Crystal; System; Method; Remark; Base-10 log of the elementary-step rate constant, in s⁻¹, from the adsorbed initial state at 300 °C; Base-10 log of the elementary-step rate constant, in s⁻¹, from the adsorbed initial state at 400 °C
bare alpha-quartz SiO2 (0001) with bridging-oxygen (siloxane) termination; reaction ZrCl4 → ZrCl3* + Cl* (dissociative adsorption), calculated in a cell of 1.44 square nanometers; transition-state theory on rev-vdW-DF2//r2SCAN+rVV10; "r2SCAN+rVV10 missed its lab check on barriers; may be largely strain"; -20.6; -15.8